Relaxed structures from a DFT study of CF3C(O)CC(CF3)O adsorbed on Rh(100)

They can include metastable forms and reference structures, such as a clean host or a free molecule. Learned potentials proposed many of the starting structures, and made any amorphous part.

A slab (C5F6O2Rh125), relaxed in rev-vdW-DF2 with the first 75 atoms held:
138
Lattice="13.4753 0 0 0 13.4753 0 0 0 25" pbc="T T F"
Rh 0 0 6
Rh 2.695 0 6
Rh 5.39 0 6
Rh 8.085 0 6
Rh 10.78 0 6
Rh 0 2.695 6
Rh 2.695 2.695 6
Rh 5.39 2.695 6
Rh 8.085 2.695 6
Rh 10.78 2.695 6
Rh 0 5.39 6
Rh 2.695 5.39 6
Rh 5.39 5.39 6
Rh 8.085 5.39 6
Rh 10.78 5.39 6
Rh 0 8.085 6
Rh 2.695 8.085 6
Rh 5.39 8.085 6
Rh 8.085 8.085 6
Rh 10.78 8.085 6
Rh 0 10.78 6
Rh 2.695 10.78 6
Rh 5.39 10.78 6
Rh 8.085 10.78 6
Rh 10.78 10.78 6
Rh 1.348 1.348 7.906
Rh 4.043 1.348 7.906
Rh 6.738 1.348 7.906
Rh 9.433 1.348 7.906
Rh 12.128 1.348 7.906
Rh 1.348 4.043 7.906
Rh 4.043 4.043 7.906
Rh 6.738 4.043 7.906
Rh 9.433 4.043 7.906
Rh 12.128 4.043 7.906
Rh 1.348 6.738 7.906
Rh 4.043 6.738 7.906
Rh 6.738 6.738 7.906
Rh 9.433 6.738 7.906
Rh 12.128 6.738 7.906
Rh 1.348 9.433 7.906
Rh 4.043 9.433 7.906
Rh 6.738 9.433 7.906
Rh 9.433 9.433 7.906
Rh 12.128 9.433 7.906
Rh 1.348 12.128 7.906
Rh 4.043 12.128 7.906
Rh 6.738 12.128 7.906
Rh 9.433 12.128 7.906
Rh 12.128 12.128 7.906
Rh 0 0 9.811
Rh 2.695 0 9.811
Rh 5.39 0 9.811
Rh 8.085 0 9.811
Rh 10.78 0 9.811
Rh 0 2.695 9.811
Rh 2.695 2.695 9.811
Rh 5.39 2.695 9.811
Rh 8.085 2.695 9.811
Rh 10.78 2.695 9.811
Rh 0 5.39 9.811
Rh 2.695 5.39 9.811
Rh 5.39 5.39 9.811
Rh 8.085 5.39 9.811
Rh 10.78 5.39 9.811
Rh 0 8.085 9.811
Rh 2.695 8.085 9.811
Rh 5.39 8.085 9.811
Rh 8.085 8.085 9.811
Rh 10.78 8.085 9.811
Rh 0 10.78 9.811
Rh 2.695 10.78 9.811
Rh 5.39 10.78 9.811
Rh 8.085 10.78 9.811
Rh 10.78 10.78 9.811
Rh 1.353 1.342 11.724
Rh 9.436 1.342 11.731
Rh 4.052 1.35 11.729
Rh 12.123 1.35 11.733
Rh 1.358 4.04 11.721
Rh 4.046 4.045 11.725
Rh 9.435 4.04 11.736
Rh 12.135 4.025 11.716
Rh 6.754 4.065 11.745
Rh 1.344 6.736 11.725
Rh 4.032 6.74 11.721
Rh 9.431 6.741 11.736
Rh 12.112 6.715 11.745
Rh 6.73 6.755 11.716
Rh 1.338 9.43 11.729
Rh 4.037 9.438 11.724
Rh 6.743 9.43 11.733
Rh 9.429 9.439 11.731
Rh 1.349 12.124 11.729
Rh 4.042 12.131 11.729
Rh 6.732 12.137 11.719
Rh 9.433 12.128 11.72
Rh 12.134 12.118 11.719
Rh 6.762 1.38 11.755
Rh 12.104 9.4 11.755
Rh 0.034 2.687 13.546
Rh 5.356 8.094 13.546
Rh 8.078 10.81 13.545
Rh 10.788 13.445 13.545
Rh 2.697 0.001 13.554
Rh 5.395 0.004 13.555
Rh 10.875 2.646 13.602
Rh 2.705 2.696 13.554
Rh 5.388 2.705 13.557
Rh 8.054 2.701 13.627
Rh 0.027 5.381 13.552
Rh 2.695 5.39 13.558
Rh 5.363 5.399 13.552
Rh 0.002 8.075 13.557
Rh 2.685 8.084 13.554
Rh 7.991 8.135 13.602
Rh 10.812 8.079 13.627
Rh 2.693 10.779 13.554
Rh 5.388 10.788 13.554
Rh 10.782 10.784 13.551
Rh 13.47 10.776 13.555
Rh 0.002 13.468 13.554
Rh 8.084 13.472 13.551
Rh 10.885 5.35 13.665
Rh 7.98 5.431 13.665
C 9.432 5.39 15.058
O 9.567 2.971 15.198
O 9.298 7.809 15.198
C 10.039 4.194 15.513
C 8.825 6.587 15.512
F 11.9 3.263 16.693
F 6.959 7.513 16.688
C 10.923 4.194 16.76
C 7.941 6.587 16.759
F 7.37 5.379 16.953
F 11.499 5.401 16.951
F 10.172 3.916 17.852
F 8.69 6.872 17.851

A slab (C5F6O2Rh125), relaxed in rev-vdW-DF2 with the first 75 atoms held:
138
Lattice="13.4753 0 0 0 13.4753 0 0 0 25" pbc="T T F"
Rh 0 0 6
Rh 2.695 0 6
Rh 5.39 0 6
Rh 8.085 0 6
Rh 10.78 0 6
Rh 0 2.695 6
Rh 2.695 2.695 6
Rh 5.39 2.695 6
Rh 8.085 2.695 6
Rh 10.78 2.695 6
Rh 0 5.39 6
Rh 2.695 5.39 6
Rh 5.39 5.39 6
Rh 8.085 5.39 6
Rh 10.78 5.39 6
Rh 0 8.085 6
Rh 2.695 8.085 6
Rh 5.39 8.085 6
Rh 8.085 8.085 6
Rh 10.78 8.085 6
Rh 0 10.78 6
Rh 2.695 10.78 6
Rh 5.39 10.78 6
Rh 8.085 10.78 6
Rh 10.78 10.78 6
Rh 1.348 1.348 7.906
Rh 4.043 1.348 7.906
Rh 6.738 1.348 7.906
Rh 9.433 1.348 7.906
Rh 12.128 1.348 7.906
Rh 1.348 4.043 7.906
Rh 4.043 4.043 7.906
Rh 6.738 4.043 7.906
Rh 9.433 4.043 7.906
Rh 12.128 4.043 7.906
Rh 1.348 6.738 7.906
Rh 4.043 6.738 7.906
Rh 6.738 6.738 7.906
Rh 9.433 6.738 7.906
Rh 12.128 6.738 7.906
Rh 1.348 9.433 7.906
Rh 4.043 9.433 7.906
Rh 6.738 9.433 7.906
Rh 9.433 9.433 7.906
Rh 12.128 9.433 7.906
Rh 1.348 12.128 7.906
Rh 4.043 12.128 7.906
Rh 6.738 12.128 7.906
Rh 9.433 12.128 7.906
Rh 12.128 12.128 7.906
Rh 0 0 9.811
Rh 2.695 0 9.811
Rh 5.39 0 9.811
Rh 8.085 0 9.811
Rh 10.78 0 9.811
Rh 0 2.695 9.811
Rh 2.695 2.695 9.811
Rh 5.39 2.695 9.811
Rh 8.085 2.695 9.811
Rh 10.78 2.695 9.811
Rh 0 5.39 9.811
Rh 2.695 5.39 9.811
Rh 5.39 5.39 9.811
Rh 8.085 5.39 9.811
Rh 10.78 5.39 9.811
Rh 0 8.085 9.811
Rh 2.695 8.085 9.811
Rh 5.39 8.085 9.811
Rh 8.085 8.085 9.811
Rh 10.78 8.085 9.811
Rh 0 10.78 9.811
Rh 2.695 10.78 9.811
Rh 5.39 10.78 9.811
Rh 8.085 10.78 9.811
Rh 10.78 10.78 9.811
Rh 1.347 1.344 11.729
Rh 4.037 1.338 11.719
Rh 6.738 1.348 11.72
Rh 9.439 1.357 11.719
Rh 12.129 1.351 11.729
Rh 1.342 4.037 11.724
Rh 4.048 4.045 11.733
Rh 6.734 4.037 11.731
Rh 12.118 4.045 11.729
Rh 1.337 6.735 11.721
Rh 4.035 6.721 11.716
Rh 6.735 6.735 11.736
Rh 12.124 6.74 11.725
Rh 9.417 6.76 11.745
Rh 1.351 9.431 11.725
Rh 4.059 9.411 11.745
Rh 6.74 9.436 11.736
Rh 12.139 9.435 11.721
Rh 9.44 9.451 11.716
Rh 1.357 12.125 11.729
Rh 6.741 12.134 11.731
Rh 9.428 12.125 11.733
Rh 12.134 12.134 11.724
Rh 9.409 4.075 11.755
Rh 4.066 12.096 11.755
Rh 8.093 0.03 13.545
Rh 5.382 2.665 13.545
Rh 2.661 5.382 13.546
Rh 10.815 10.789 13.546
Rh 0.002 -0.001 13.554
Rh 5.388 0.004 13.551
Rh 10.782 0.008 13.554
Rh 2.693 2.687 13.554
Rh 8.087 2.692 13.552
Rh 10.775 2.699 13.555
Rh 13.473 2.697 13.554
Rh 5.296 5.341 13.601
Rh 8.115 5.396 13.627
Rh 10.782 5.401 13.558
Rh 13.465 5.391 13.554
Rh 0 8.085 13.558
Rh 2.668 8.076 13.552
Rh 10.807 8.094 13.552
Rh 0.01 10.779 13.553
Rh 2.693 10.77 13.557
Rh 5.358 10.775 13.626
Rh 8.18 10.83 13.602
Rh 2.7 13.472 13.555
Rh 5.284 8.045 13.666
Rh 8.191 8.126 13.665
C 6.739 8.089 15.057
O 6.601 5.671 15.199
O 6.871 10.509 15.198
C 6.13 6.895 15.512
C 7.344 9.287 15.512
F 4.255 5.976 16.68
F 9.206 10.216 16.692
C 5.245 6.893 16.758
C 8.227 9.288 16.76
F 4.684 8.105 16.96
F 8.8 8.08 16.953
F 5.991 6.594 17.848
F 7.475 9.569 17.851

A slab (C5F6O2Rh125), relaxed in rev-vdW-DF2 with the first 75 atoms held:
138
Lattice="13.4753 0 0 0 13.4753 0 0 0 25" pbc="T T F"
Rh 0 0 6
Rh 2.695 0 6
Rh 5.39 0 6
Rh 8.085 0 6
Rh 10.78 0 6
Rh 0 2.695 6
Rh 2.695 2.695 6
Rh 5.39 2.695 6
Rh 8.085 2.695 6
Rh 10.78 2.695 6
Rh 0 5.39 6
Rh 2.695 5.39 6
Rh 5.39 5.39 6
Rh 8.085 5.39 6
Rh 10.78 5.39 6
Rh 0 8.085 6
Rh 2.695 8.085 6
Rh 5.39 8.085 6
Rh 8.085 8.085 6
Rh 10.78 8.085 6
Rh 0 10.78 6
Rh 2.695 10.78 6
Rh 5.39 10.78 6
Rh 8.085 10.78 6
Rh 10.78 10.78 6
Rh 1.348 1.348 7.906
Rh 4.043 1.348 7.906
Rh 6.738 1.348 7.906
Rh 9.433 1.348 7.906
Rh 12.128 1.348 7.906
Rh 1.348 4.043 7.906
Rh 4.043 4.043 7.906
Rh 6.738 4.043 7.906
Rh 9.433 4.043 7.906
Rh 12.128 4.043 7.906
Rh 1.348 6.738 7.906
Rh 4.043 6.738 7.906
Rh 6.738 6.738 7.906
Rh 9.433 6.738 7.906
Rh 12.128 6.738 7.906
Rh 1.348 9.433 7.906
Rh 4.043 9.433 7.906
Rh 6.738 9.433 7.906
Rh 9.433 9.433 7.906
Rh 12.128 9.433 7.906
Rh 1.348 12.128 7.906
Rh 4.043 12.128 7.906
Rh 6.738 12.128 7.906
Rh 9.433 12.128 7.906
Rh 12.128 12.128 7.906
Rh 0 0 9.811
Rh 2.695 0 9.811
Rh 5.39 0 9.811
Rh 8.085 0 9.811
Rh 10.78 0 9.811
Rh 0 2.695 9.811
Rh 2.695 2.695 9.811
Rh 5.39 2.695 9.811
Rh 8.085 2.695 9.811
Rh 10.78 2.695 9.811
Rh 0 5.39 9.811
Rh 2.695 5.39 9.811
Rh 5.39 5.39 9.811
Rh 8.085 5.39 9.811
Rh 10.78 5.39 9.811
Rh 0 8.085 9.811
Rh 2.695 8.085 9.811
Rh 5.39 8.085 9.811
Rh 8.085 8.085 9.811
Rh 10.78 8.085 9.811
Rh 0 10.78 9.811
Rh 2.695 10.78 9.811
Rh 5.39 10.78 9.811
Rh 8.085 10.78 9.811
Rh 10.78 10.78 9.811
Rh 4.049 1.342 11.724
Rh 12.131 1.342 11.731
Rh 1.343 1.35 11.733
Rh 6.747 1.35 11.729
Rh 1.355 4.025 11.716
Rh 4.054 4.04 11.721
Rh 6.742 4.045 11.725
Rh 12.13 4.04 11.736
Rh 9.449 4.065 11.745
Rh 1.332 6.716 11.745
Rh 4.039 6.736 11.725
Rh 6.727 6.74 11.721
Rh 12.126 6.741 11.736
Rh 9.425 6.755 11.716
Rh 4.033 9.43 11.729
Rh 6.732 9.438 11.724
Rh 9.438 9.43 11.733
Rh 12.124 9.439 11.731
Rh 1.353 12.118 11.719
Rh 4.044 12.124 11.729
Rh 6.737 12.131 11.729
Rh 9.427 12.137 11.719
Rh 12.128 12.128 11.72
Rh 9.457 1.38 11.755
Rh 1.324 9.4 11.755
Rh 2.729 2.687 13.546
Rh 8.051 8.094 13.546
Rh 10.773 10.81 13.545
Rh 0.008 13.445 13.545
Rh 5.393 0.002 13.554
Rh 8.09 0.004 13.555
Rh 0.095 2.646 13.602
Rh 5.401 2.696 13.554
Rh 8.083 2.705 13.558
Rh 10.749 2.701 13.627
Rh 2.722 5.381 13.552
Rh 5.39 5.39 13.558
Rh 8.058 5.399 13.552
Rh 0.031 8.08 13.627
Rh 2.697 8.075 13.557
Rh 5.38 8.084 13.554
Rh 10.686 8.135 13.602
Rh 0.002 10.784 13.551
Rh 2.69 10.776 13.555
Rh 5.388 10.779 13.554
Rh 8.084 10.788 13.554
Rh 2.697 13.468 13.554
Rh 10.778 13.472 13.551
Rh 0.106 5.35 13.665
Rh 10.675 5.43 13.665
C 12.128 5.39 15.057
O 12.263 2.971 15.198
O 11.992 7.809 15.198
C 12.735 4.194 15.512
C 11.521 6.586 15.513
F 1.128 3.27 16.687
F 9.657 7.513 16.691
C 0.144 4.193 16.759
C 10.638 6.586 16.76
F 0.711 5.403 16.956
F 10.067 5.378 16.955
F 12.87 3.904 17.85
F 11.389 6.87 17.851

A slab (C5F6O2Rh125), relaxed in rev-vdW-DF2 with the first 75 atoms held:
138
Lattice="13.4753 0 0 0 13.4753 0 0 0 25" pbc="T T F"
Rh 0 0 6
Rh 2.695 0 6
Rh 5.39 0 6
Rh 8.085 0 6
Rh 10.78 0 6
Rh 0 2.695 6
Rh 2.695 2.695 6
Rh 5.39 2.695 6
Rh 8.085 2.695 6
Rh 10.78 2.695 6
Rh 0 5.39 6
Rh 2.695 5.39 6
Rh 5.39 5.39 6
Rh 8.085 5.39 6
Rh 10.78 5.39 6
Rh 0 8.085 6
Rh 2.695 8.085 6
Rh 5.39 8.085 6
Rh 8.085 8.085 6
Rh 10.78 8.085 6
Rh 0 10.78 6
Rh 2.695 10.78 6
Rh 5.39 10.78 6
Rh 8.085 10.78 6
Rh 10.78 10.78 6
Rh 1.348 1.348 7.906
Rh 4.043 1.348 7.906
Rh 6.738 1.348 7.906
Rh 9.433 1.348 7.906
Rh 12.128 1.348 7.906
Rh 1.348 4.043 7.906
Rh 4.043 4.043 7.906
Rh 6.738 4.043 7.906
Rh 9.433 4.043 7.906
Rh 12.128 4.043 7.906
Rh 1.348 6.738 7.906
Rh 4.043 6.738 7.906
Rh 6.738 6.738 7.906
Rh 9.433 6.738 7.906
Rh 12.128 6.738 7.906
Rh 1.348 9.433 7.906
Rh 4.043 9.433 7.906
Rh 6.738 9.433 7.906
Rh 9.433 9.433 7.906
Rh 12.128 9.433 7.906
Rh 1.348 12.128 7.906
Rh 4.043 12.128 7.906
Rh 6.738 12.128 7.906
Rh 9.433 12.128 7.906
Rh 12.128 12.128 7.906
Rh 0 0 9.811
Rh 2.695 0 9.811
Rh 5.39 0 9.811
Rh 8.085 0 9.811
Rh 10.78 0 9.811
Rh 0 2.695 9.811
Rh 2.695 2.695 9.811
Rh 5.39 2.695 9.811
Rh 8.085 2.695 9.811
Rh 10.78 2.695 9.811
Rh 0 5.39 9.811
Rh 2.695 5.39 9.811
Rh 5.39 5.39 9.811
Rh 8.085 5.39 9.811
Rh 10.78 5.39 9.811
Rh 0 8.085 9.811
Rh 2.695 8.085 9.811
Rh 5.39 8.085 9.811
Rh 8.085 8.085 9.811
Rh 10.78 8.085 9.811
Rh 0 10.78 9.811
Rh 2.695 10.78 9.811
Rh 5.39 10.78 9.811
Rh 8.085 10.78 9.811
Rh 10.78 10.78 9.811
Rh 1.348 1.348 11.72
Rh 9.432 1.344 11.729
Rh 12.122 1.338 11.719
Rh 4.048 1.357 11.719
Rh 6.739 1.351 11.729
Rh 1.344 4.037 11.731
Rh 6.728 4.045 11.729
Rh 9.427 4.037 11.724
Rh 12.133 4.045 11.733
Rh 1.345 6.735 11.736
Rh 6.734 6.74 11.725
Rh 9.422 6.735 11.721
Rh 12.12 6.72 11.716
Rh 4.027 6.76 11.744
Rh 1.35 9.436 11.736
Rh 6.748 9.435 11.721
Rh 9.436 9.431 11.725
Rh 12.143 9.411 11.744
Rh 4.05 9.45 11.716
Rh 1.351 12.134 11.731
Rh 4.038 12.125 11.733
Rh 6.744 12.134 11.724
Rh 9.442 12.126 11.729
Rh 4.019 4.075 11.754
Rh 12.152 12.096 11.755
Rh 2.703 0.03 13.545
Rh 13.468 2.665 13.545
Rh 10.746 5.382 13.546
Rh 5.424 10.789 13.546
Rh 5.392 0.008 13.554
Rh 8.087 -0.001 13.554
Rh 13.474 0.003 13.551
Rh 2.697 2.692 13.551
Rh 5.385 2.699 13.555
Rh 8.083 2.697 13.554
Rh 10.778 2.687 13.554
Rh 13.38 5.341 13.602
Rh 2.728 5.396 13.625
Rh 5.393 5.4 13.557
Rh 8.075 5.391 13.553
Rh 5.417 8.094 13.552
Rh 8.085 8.085 13.557
Rh 10.753 8.076 13.552
Rh 2.789 10.829 13.601
Rh 8.095 10.779 13.553
Rh 10.778 10.77 13.557
Rh 13.444 10.775 13.626
Rh 10.785 13.472 13.555
Rh 13.368 8.045 13.665
Rh 2.801 8.126 13.664
C 1.347 8.084 15.055
O 1.217 5.665 15.196
O 1.481 10.502 15.197
C 0.747 6.886 15.515
C 1.95 9.281 15.513
F 12.364 5.954 16.697
F 3.817 10.205 16.689
C 13.345 6.881 16.767
C 2.833 9.282 16.762
F 3.399 8.072 16.961
F 12.776 8.088 16.969
F 0.626 6.592 17.853
F 2.082 9.573 17.851
